DFT results

We ran r²SCAN on Y2NiRu (No. 225) and found that its interband ε2 (0.5 eV) is 74, its interband ε2 (0.75 eV) is 60, its interband ε2 (1 eV) is 47, its interband ε2 (1.25 eV) is 27, its interband ε2 (1.5 eV) is 17 and its interband ε2 (2 eV) is 12. We ran r²SCAN on MgAgZnAl2 (No. 107) and found that its interband ε2 (3 eV) is 15 and its interband ε2 (5 eV) is 2.8. When FePd2Ag (No. 123) is calculated with r²SCAN, the interband ε2 (3 eV) is 13 and the interband ε2 (5 eV) is 4.2. When RhCu8Zn6 (No. 148) is calculated with r²SCAN, the interband ε2 (3 eV) is 8.6 and the interband ε2 (5 eV) is 6.4.